Bi2O5 [C2/c], on the lattice of Sb2O5 / DFT (r2SCAN) / mean distance to the nearest neighbour 2.017 Å / mean distance from the Bi site to its 6 nearest neighbours 2.055 Å
ordered TiSe₁.₂Te₀.₈ [P-3m1] / rev-vdW-DF2 / density of states within about 0.4 eV of the Fermi level 0.482 states/eV per atom
Hf2 Se3 Te3 W1 [P3m1] / r2SCAN+rVV10 / calculated band gap 0.00 eV
Au2 Bi1 Pd2 Sn1 [Cmcm], on the lattice of Au2Cu2SnBi / DFT (r2SCAN) / mean distance to the nearest neighbour 2.714 Å / mean distance from the Pd site to its 12 nearest neighbours 2.876 Å
Ga2 Hf3 [P4/mbm], +3% biaxial strain in the (001) plane / HISS (remark: doubtful) / energy relative to the unstrained cell 3.484 meV/atom
Br2 Cl4 Se1 Tl2 [I4/mmm], -1.5% biaxial strain in the (001) plane / DFT-PBEsol / volume 26.7 Å³ per atom
Ba1 Mo2 O11 Se2 [Cmc2₁], +2.25% biaxial strain in the (010) plane, other dimensions held / optB88-vdW / energy relative to the unstrained cell 7.192 meV/atom / mean in-plane stress, positive in tension 3.289 GPa
Na₂CN₂ (disodium cyanamide) [C2/m] / DFT (r2SCAN) / mean electron effective mass 0.69 electron masses
SnTiVN4 [Cmc21] / TM / density of states within about 0.4 eV of the Fermi level 0.310 states/eV per atom
Cr1 Pt6 Sb1 [P4/mmm] / DFT (LDA) / net magnetic moment 0.42 μB per atom
Hf3Pd2Al3 [P-62m], -3% uniaxial strain along [1-100] / DFT (r2SCAN) / lattice constant a 6.974 Å / lattice constant c 3.392 Å / density 9.476 g/cm³ / mean distance to the nearest neighbour 2.726 Å / shortest distance from Hf to its first shell of neighbours 2.718 Å / longest distance from Hf to its first shell of neighbours 3.392 Å
Mo1 Pd1 Ta1 Ti1 [P4mm] / r2SCAN+rVV10 / density of states within about 0.2 eV of the Fermi level 0.720 states/eV per atom / mean Fermi velocity 3.652 10⁵ m/s